Calculated properties

amorphous In-Zn oxide (In:Zn = 5:1), In atom (neighbours O at 2.06, 2.18 and 2.18 Å; H at 1.71 Å; nearest metal In at 3.39 Å; 1.71 Å from the defect) at interstitial H (charge -1; as H on metal; nearest metals In at 1.7 Å, In at 2.5 Å, In at 3.1 Å, In at 3.3 Å and In at 3.4 Å) | DFT-r2SCAN (remark: such values missed their lab check, which had only other elements; a learned potential made the glass; usually not the lowest form at this charge; includes a lasting rearrangement of the glass) | quadrupole coupling C_Q of ¹¹⁵In -474 MHz | field-gradient asymmetry η 0.08